Simulation summary

Compound; Space group; Method; Average electron effective mass [m₀]
tetragonal cadmium mercury iodide (CdHgI4); P-4m2, No. 115; r2SCAN+rVV10; 0.26